Calculated properties

The B-P pair (BGe–PGe) in Ge (at the measured lattice, charge 0, C3v symmetry) was studied in RPBE, where its defect bond length d_B-P from a single-k-point calculation in the 64-site supercell equals 2.053 Å.